| crystal | system | functional | remark | vacancy binding energy, Eb, with a neighbouring Ru vacancy (positive if attractive) [eV] | vacancy-mediated migration barrier into an adjacent Ru vacancy [eV] |
|---|---|---|---|---|---|
| Ge on Ru's site in amorphous Ru50Zr50 | mean over sites | RPBE on r²SCAN geometries | not checked against measurements; a learned potential made the glass; sites were chosen for an easy hop of the host's atom | 0.09 | 1.08 |
| Sb substituting for Ru in amorphous Ru70Ta30 | sample mean, one value per site | RPBE on r²SCAN geometries | not checked against measurements; a learned potential made the glass; only 2 sites gave a value; sites were chosen for an easy hop of the host's atom | 0.55 | 0.23 |